formula & space group & functional & result \\
\hline
tetragonal Pt$_8$Mn$_2$P & P4/mmm & r2SCAN & colour CIELAB (L*) 81; colour CIELAB (a*) 2; colour CIELAB (b*) -2; colour CIELAB (C*) 3 \\
Sr4CaSi3 & I4/mcm & r2SCAN & field gradient Vzz (Sr) 4.51 ×10²¹ V/m²; field gradient's asymmetry (Sr) 0.22; quadrupole coupling size (Sr) 33.2 MHz; highest NQR line (Sr) 5.52 MHz; field gradient Vzz (Ca) 4.91 ×10²¹ V/m²; field gradient's asymmetry (Ca) 0.00 \\
orthorhombic SnZr$_4$C$_2$ & Cmcm & r2SCAN & energy of formation -0.8 eV/atom \\
rhombohedral YAgNa$_2$Br$_6$ & R3 & r2SCAN+rVV10 & volume 29 Å³/atom \\
monoclinic LuLiCl$_4$ & P2/c & r2SCAN+rVV10 & energy above hull 5 meV/atom; cohesive energy 4.36 eV/atom; density 3.87 g/cm³ \\
orthorhombic Ga$_3$Pd$_2$Ba$_3$ & Cmcm & r2SCAN & plasma frequency 2.84 eV; rms Fermi velocity 3.56 ×10⁵ m/s; resistivity times mean free path 23.1 ×10⁻¹⁶ Ω m²; lowest plasma frequency 2.00 eV; highest plasma frequency 3.93 eV; resistivity times mean free path along best axis 12.5 ×10⁻¹⁶ Ω m² \\
TlPuSiS4 & P-1 & r2SCAN+rVV10 & field gradient Vzz (Tl) 5.66 ×10²¹ V/m²; field gradient's asymmetry (Tl) 0.41; field gradient Vzz (Si) -1.26 ×10²¹ V/m²; field gradient's asymmetry (Si) 0.51 \\
monoclinic RuC$_3$O$_3$Br$_2$ & C2/m & r2SCAN+rVV10 shifted to the HSE06 gap & onset of direct absorption at 1 per μm 3.62 eV; calculated onset above band gap 0.15 eV; onset of direct absorption at 10 per μm 3.70 eV; direct absorption at 589 nm 0.00 per μm; efficiency of an ideal solar cell 0.5 μm thick by direct absorption 0.9 % \\
monoclinic InBa$_2$SbAs & P2$_1$/m & r2SCAN+rVV10 & volume 36 Å³/atom \\
K2Pd(NO3)4 & P21/c & r2SCAN & mean electron mass 41.00 m_e \\
tetragonal Bi$_4$Pd$_3$RhSr$_2$ & P$\bar{4}$m2 & r2SCAN+rVV10 & states at the Fermi level 0.57 per eV per atom \\
rhombohedral Ag$_8$PdCa$_3$ & R3m & r2SCAN & permittivity at 633 nm (ε1) -10; permittivity at 633 nm (ε2) 7.0 \\